First-principles data

At the r2SCAN+U+rVV10 level, nickelboussingaultite ((NH4)2Ni(SO4)2·6H2O) shows a magnetic moment per atom of 0.05 μB/atom.